DFT results

Task: estimate the DFT (r2SCAN) result for a neutral Ca interstitial in Ba2CaAu (P4/mmm) (32-atom cell).
Answer: largest host-atom relaxation distance 2.658 Å

Task: estimate the DFT (r2SCAN) result for AgAl (R-3m, no. 166).
Answer: a 2.930 Å and lattice parameter c 53.26 Å